Calculations on Ge₃Si (space group P6₃mc, #186) with LDA yield a formation enthalpy of 0.02 eV/atom.
With revPBE, we obtain for Pt4S5Se3 (space group Cm) a theoretical band-gap energy of 0.96 eV.